Crystal	Case	Theory	Remark	+2/+1 CTL referenced to the 4H-SiC VBM [eV]	0/-1 CTL referenced to the 4H-SiC VBM [eV]
vacancy on the C site near the SiO<sub>2</sub>-on-4H-SiC(1-100) interface	site bonded to 1 O + 3 Si, 4H-SiC region, 0.2 Å from interface 1	HISS	one site in one model; one charge is only metastable; the defect moves or rebonds away from this site; its rebonding leaves an atom further out short of a bond; the same calculation in HSE06 missed its lab check	-0.18	4.28